{"compound": "uncovered TiN(100) vs. amorphous Si3N4 functionalized with NH2 at 4.3/nm² and NH at 4.3/nm²", "system": "initial uptake of (1-ethyl-1,4-cyclohexadiene)(ethylbenzene)ruthenium after the inhibitor butanal (100 Pa; a layer with a one-molecule gap in each cell wherever it stays), precursor pressure at the surface 10 Pa", "method": "transition-state theory on r2SCAN+rVV10 (no better than guessing on published processes)", "remark": "this method missed its lab check on sticking probabilities; first steps on ideal surfaces, not a film's selectivity; one patch of a glass that a learned potential made; the limits are for a further step that takes 1 s or no time; the slab has a lower form; this approach missed its lab check on selectivity; uptake on Si3N4 is rough; uptake on TiN(100) is rough", "lower limit of log10 of the uptake rate on TiN(100) over that on Si3N4 (150 °C)": -15.2, "upper limit of log10 of the uptake rate on TiN(100) over that on Si3N4 (150 °C)": -12.9}